DFT results

compound & symmetry & theory & minimum Cu–Ga interatomic distance [angstrom] & minimum Ca–Ga interatomic distance [angstrom] & minimum Ca–Cu interatomic distance [angstrom] \\
\hline
Ca1 Cu1 Ga1 & Imm2 & r2SCAN & 2.54 & 3.03 & 3.04 \\